DFT results

Within r2SCAN0, FeV₂O₄ [Fd3̄m] is found to have a formation energy of -2.79 eV per atom.